Computed values

TiSnSe4 in Imma; RPBE (remark: doubtful: it includes the strain energy of another functional's geometry); E_form -0.60 eV per atom